DFT results

HSE06 on r²SCAN geometries predicts that rutile-phase GeO2 (space group P42/mnm) with 6.25% of the Ge atoms replaced by Zr (2.2×10²¹ cm⁻³) (periodic neutral impurities, r2SCAN lattice of the undoped host, spin-orbit coupling neglected) (remark: not checked against measurements) has a first moment of the second-lowest Zr d-derived conduction-band level, measured from the VBM of 6.48 eV, a second-lowest Zr d conduction-band level bottom above the VBM of 6.39 eV, a top of the next-to-lowest Zr d band inside the conduction band, referenced to the VBM of 6.58 eV, a second-lowest CB Zr d level occupation of 0.0 % and a fraction of the second-lowest Zr d conduction-band state localized on Zr of 55 %.